{"compound": "ScHfCu4", "space_group": "P4/mmm", "method": "r2SCAN", "maximum ρλ over the transport axes [×10⁻¹⁶ Ω m²]": 56.6, "spin polarization P of the electric current [%]": -22}
{"compound": "Ba3Pt2Sb3", "space_group": "Cmcm", "method": "r²SCAN+rVV10", "average Bader volume of Ba [Å^3]": 28.4, "average Bader volume of Pt [Å^3]": 28.3, "average Bader volume of Sb [Å^3]": 32.7}
{"compound": "ordered Rb1.5K0.5TlF3", "space_group": "C2/m", "method": "r²SCAN shifted to the HSE06 gap", "direct absorption onset at α = 1 μm⁻¹ [eV]": 5.46, "calculated absorption onset relative to the band gap [eV]": 0.46, "direct absorption onset at α = 10 μm⁻¹ [eV]": 5.53, "direct optical absorption coefficient α at λ = 589 nm [per μm]": 0.00, "limiting efficiency of a 0.5-micrometre-thick solar cell based on the direct absorption spectrum [%]": 0.0}
{"compound": "CsBaMnO4", "space_group": "Pnma", "method": "r²SCAN+U", "total magnetic moment per atom [μB/atom]": 0.29}
{"compound": "Y5Zr", "space_group": "Cm", "method": "r2SCAN", "average Bader volume of Y [Å^3]": 28.0, "average Bader volume of Zr [Å^3]": 47.9}
{"compound": "Eu2MnH6", "space_group": "Fm-3m", "method": "r²SCAN shifted to the HSE06 gap", "long-wavelength index of refraction": 2.78, "high-frequency dielectric constant ε∞": 7.74, "refractive index at 589 nm": 4.25, "direct absorption onset at α = 1 μm⁻¹ [eV]": 1.97, "calculated absorption onset relative to the band gap [eV]": 0.01, "direct absorption onset at α = 10 μm⁻¹ [eV]": 1.97}
{"compound": "CaAu9Al2", "space_group": "I4_1/amd", "method": "r2SCAN", "Al quadrupolar coupling constant CQ (absolute value) [MHz]": 3.78, "highest NQR transition frequency for Al [MHz]": 1.02}
{"compound": "YSc3Mg2", "space_group": "P4/mmm", "method": "r2SCAN", "PDOS(EF) of yttrium 4d orbitals per eV per atom of Y": 1.06, "PDOS(EF) of scandium 3d orbitals per eV per atom of Sc": 1.27}